Calculated properties

Li$_2$BaI$_4$(100) (Pnma, no. 62) by r2SCAN+rVV10 -> surface energy 0.25 J/m²
Nb2Sn5 (P4/mbm), (100) surface by r2SCAN+rVV10 -> surface energy 0.53 J/m²
CsCaAl$_6$Ge$_2$(001) (P4/mmm, no. 123), different surface termination by DFT (PBE) -> surface energy 0.44 J/m²
LiAuO2 (I4122), (110) surface by r2SCAN+rVV10 (remark: perhaps lowered by a distortion) -> surface energy 1.66 J/m²
Pd$_2$TiAl(10$\bar{1}$0) (P6$_3$/mmc, no. 194) by r2SCAN meta-GGA -> surface energy 1.81 J/m²
SrLa$_3$Sb$_2$(001) (P4/nmm, no. 129) by DFT (PBE) -> surface energy 0.37 J/m²
LuOs$_2$Si$_2$(001) (I4/mmm, no. 139), different surface termination by r2SCAN+rVV10 -> surface energy 2.05 J/m²
zinc-blende HgSe(211) (F$\bar{4}$3m, no. 216) by r2SCAN meta-GGA -> surface energy 0.20 J/m²
LaNi$_2$In(001) (Pmma, no. 51), without spin polarization by r2SCAN meta-GGA -> surface energy 0.66 J/m²
PrAg2Ge2 (I4/mmm), (101) surface by r2SCAN meta-GGA -> surface energy 1.15 J/m²
Cs2YbI2Br2 (Cmmm), (021) surface by r2SCAN+rVV10 (remark: may be polar) -> surface energy 0.48 J/m²
NaIn$_2$Cl$_3$(001) (Cmmm, no. 65) by r2SCAN+rVV10 -> surface energy 0.20 J/m²
Ba$_3$Nb$_8$O$_{13}$(021) (Cmmm, no. 65) by r2SCAN+rVV10 -> surface energy 1.67 J/m²
LaSb2 (I4/mmm), (112) surface by r2SCAN+rVV10 -> surface energy 0.66 J/m²
KF (Fm-3m), (100) surface by r2SCAN+rVV10 -> surface energy 0.30 J/m²
Mg(NH$_2$)$_2$(100) (I$\bar{4}$2d, no. 122) by r2SCAN+rVV10 -> surface energy 0.54 J/m²